Q: What does r²SCAN give for CsAgSi2 (P42/mmc) (remark: doubtful)?
A: The reciprocal of the direction-averaged inverse hole effective mass is 0.745 m_e.

Q: What does HSE give for PbZn3S2Se2 (Pm)?
A: The ⟨d⟩ from the Pb site to its 4 NNs is 2.836 Å.

Q: What does HSE give for VMoC (I-42d, #122)?
A: The enthalpy of formation is -0.27 eV/atom.

Task: estimate the PET-OMAD-S+D3(BJ) (machine-learned potential) result for AgBaSeF (P4/nmm, #129) (+3% axial strain in the [100] direction).
Answer: lowest optical phonon frequency at Γ (imaginary shown as negative) 53.53 cm^-1